Re₂Nb₂Ba₃K₂O₁₃ in Amm2 by r2SCAN meta-GGA -> largest atomic moment 1.09 μB, magnetisation 0.00 T
LiTi2Co2Rh4InSn2 in I4/mmm, double counting: fixed, bands: pbesol, kelvin: 600 by PBEsol+DMFT at 600 K with a fixed double counting, paramagnetic -> paramagnet's gap by DMFT 0.0 eV, mass enhancement by DMFT 1.62, electronic heat capacity coefficient γ by DMFT, per formula unit 40.5 mJ/(mol K²), paramagnet's largest lasting local moment along one axis by DMFT 0.51 μB, largest instantaneous local moment along one axis by DMFT 1.55 μB
Sr₄SiSe₂ in P6₃/mmc by r2SCAN meta-GGA -> calculated band gap 0.5 eV
TiHf₂O₅ in P1̄ by r2SCAN+U -> largest atomic moment 1.20 μB, magnetisation 0.00 T, lead of parallel spins over the best other order -46 meV per magnetic atom
PbNiO3 in R3c, (10-14) surface by r2SCAN meta-GGA -> surface energy 1.1 J/m²
Mo₂WO₇ in P6₃ by r2SCAN+rVV10 -> net magnetic moment 0.0 μB per atom
VScAsSe₂ in R3̄m by r2SCAN+rVV10 -> formation energy -1.2 eV per atom
AlV₂Ta in Fm3̄m by r2SCAN meta-GGA -> formation energy -0.3 eV per atom
alpha-gallium germanium telluride by vdW-DF3-opt2 -> volume 28 Å³ per atom
S (sulfur) in I4₁/acd, (210)-oriented surface by r2SCAN+D4 -> surface energy 0.1 J/m²
SnPtS₂ in Pc by r2SCAN+rVV10 -> calculated band gap 0.9 eV
Nb2Fe3Zn in P63/mmc by r2SCAN meta-GGA -> shear modulus 75 GPa, Young's modulus 196 GPa
PtNi₈ in I4/mmm by r2SCAN meta-GGA -> largest atomic moment 0.86 μB, magnetisation 0.76 T, size of the spin polarisation at Fermi level 76 %, lead of parallel spins over the best other order 34 meV per magnetic atom
LaCu3O6 in I41/a by r2SCAN meta-GGA -> net magnetic moment 0.0 μB per atom
RuCo₃Y₄O₁₄ in R3̄m by r2SCAN+U -> net magnetic moment 0.0 μB per atom
Mo₂WN in R3̄m by r2SCAN meta-GGA -> net magnetic moment 0.0 μB per atom